DFT results

| crystal | space group | system | method | result |
|---|---|---|---|---|
| Ta2MoWN4 | P-6m2 | 2 + 2 superlattice | PW91 | density of states within about 0.4 eV of the Fermi level 0.408 states/eV per atom |
| tetragonal Al<sub>2</sub>SbAs | No. 115 | 3 + 3 superlattice | PET-OMAD-S+D3(BJ) (machine-learned potential) | formation energy -0.17 eV per atom |